DFT results

Q: What does ωB97M-V//ωB97X-D3(BJ) give for the gas-phase dissociation SH(OEt)⁻ → SH⁻ + OEt (remark: not checked against measurements; a structure keeps a stray imaginary mode)?
A: The ΔE_diss(0 K) is 0.50 eV.

Task: estimate the PBE0-D3(BJ)//ωB97X-D3(BJ) result for the gas-phase DEA reaction GaHCl + e⁻ → GaCl + H⁻ (remark: not checked against measurements).
Answer: thermochemical reaction threshold ΔE(0 K) 0.38 eV

Task: estimate the HSE06 on r2SCAN geometries result for a Ga atom (bonded to 4 O at 1.80 to 1.89 Å) in low-density a-InGaZnO4 model with ρ = 4.75 g·cm⁻³ (quenched, defect-free, sample ID 3) (remark: such values missed their lab check; a learned potential made the glass).
Answer: ⁷¹Ga NMR quadrupolar coupling parameter C_Q 24.9 MHz

Task: estimate the r2SCAN+rVV10 result for Te adsorbed on free-standing single-layer GaTe (remark: not checked against measurements).
Answer: formation energy in the neutral charge state (μ_Te from bulk Te) 1.36 eV, E^f(q = 0) at the Ga-rich limit 2.08 eV and E^f(q = 0) at the Te-rich limit 1.36 eV